When Rh3IrS6 [P-1] (temperature: 900, bands: hse06, carriers: holes, doping: 19) is calculated with strained cells' stresses (r²SCAN+rVV10), the longitudinal modulus, as AMSET was given it is 298 GPa.

When Sb2OSe2 [C2/m] is calculated with strained cells' stresses (r²SCAN+rVV10), the longitudinal modulus, as AMSET was given it is 55 GPa.

When Os2HfSi [Fm-3m] (temperature: 900, bands: hse06, carriers: holes, doping: 19) is calculated with strained cells' stresses (r²SCAN), the longitudinal modulus, as AMSET was given it is 431 GPa.

We ran strained cells' stresses (r²SCAN+rVV10) on ordered W0.5Mo0.5S2 [Pmma] (temperature: 300, carriers: electrons, doping: 19) and found that its longitudinal modulus, as AMSET was given it is 114 GPa.

When Sr4Sb2Te [I-42d] (temperature: 300, bands: hse06, carriers: electrons, doping: 19) is calculated with strained cells' stresses (r²SCAN+rVV10), the longitudinal modulus, as AMSET was given it is 67 GPa.

We ran strained cells' stresses (r²SCAN+rVV10) on NaSrHgBi [P4/nmm] and found that its longitudinal modulus, as AMSET was given it is 57 GPa.

When In4S3 [C2/m] (temperature: 900, bands: hse06, carriers: holes, doping: 19) is calculated with strained cells' stresses (r²SCAN), the longitudinal modulus, as AMSET was given it is 21 GPa.

When CuSbTeSe [Pnma] (temperature: 600, bands: hse06, carriers: electrons, doping: 19) is calculated with strained cells' stresses (r²SCAN+rVV10), the longitudinal modulus, as AMSET was given it is 72 GPa.

We ran strained cells' stresses (r²SCAN) on Ag2CdSiTe4 [I-4] (temperature: 600, bands: hse06, carriers: holes, doping: 19) and found that its longitudinal modulus, as AMSET was given it is 63 GPa.

We ran strained cells' stresses (r²SCAN) on In16O17 [Cm] (temperature: 900, bands: hse06, carriers: electrons, doping: 19) and found that its longitudinal modulus, as AMSET was given it is 126 GPa.

When Ca2W3O8 [Cm] is calculated with strained cells' stresses (r²SCAN+U), the longitudinal modulus, as AMSET was given it is 229 GPa.

We ran strained cells' stresses (r²SCAN) on ScInO3 [R-3] and found that its longitudinal modulus, as AMSET was given it is 286 GPa.

When ZnSb2 [Pna2_1] (temperature: 900, bands: hse06, carriers: electrons, doping: 19) is calculated with strained cells' stresses (r²SCAN), the longitudinal modulus, as AMSET was given it is 77 GPa.

When AgScSe2 [P3m1] (temperature: 900, bands: hse06, carriers: electrons, doping: 19) is calculated with strained cells' stresses (r²SCAN), the longitudinal modulus, as AMSET was given it is 86 GPa.

We ran strained cells' stresses (r²SCAN) on stannite-type Cu2HgSiTe4 (temperature: 600, bands: hse06, carriers: electrons, doping: 19) and found that its longitudinal modulus, as AMSET was given it is 86 GPa.

When Pt2SnSiSe2 [R3] (temperature: 900, bands: hse06, carriers: holes, doping: 19) is calculated with strained cells' stresses (r²SCAN+rVV10), the longitudinal modulus, as AMSET was given it is 229 GPa.

When BiSiSe3 [R-3] (temperature: 600, bands: hse06, carriers: electrons, doping: 19) is calculated with strained cells' stresses (r²SCAN+rVV10), the longitudinal modulus, as AMSET was given it is 47 GPa.

When LiGa6Si [Imma] is calculated with strained cells' stresses (r²SCAN+rVV10), the longitudinal modulus, as AMSET was given it is 108 GPa.

When BaSe3 [P-42_1m] (temperature: 600, bands: hse06, carriers: electrons, doping: 19) is calculated with strained cells' stresses (r²SCAN+rVV10), the longitudinal modulus, as AMSET was given it is 68 GPa.

When Rb2LiSb [P6_3/mmc] (temperature: 600, bands: hse06, carriers: holes, doping: 19) is calculated with strained cells' stresses (r²SCAN+rVV10), the longitudinal modulus, as AMSET was given it is 25 GPa.

When In4Se3 [Pnnm] (temperature: 600, bands: hse06, carriers: electrons, doping: 19) is calculated with strained cells' stresses (r²SCAN), the longitudinal modulus, as AMSET was given it is 50 GPa.

We ran strained cells' stresses (r²SCAN+U) on Ag3Cu8AuO6 [P-1] and found that its longitudinal modulus, as AMSET was given it is 100 GPa.

We ran strained cells' stresses (r²SCAN+rVV10) on Sr3LaBi3 [P2_13] (temperature: 600, bands: hse06, carriers: electrons, doping: 19) and found that its longitudinal modulus, as AMSET was given it is 69 GPa.

When Ca5Sb2Te2 [Cmce] is calculated with strained cells' stresses (r²SCAN+rVV10), the longitudinal modulus, as AMSET was given it is 72 GPa.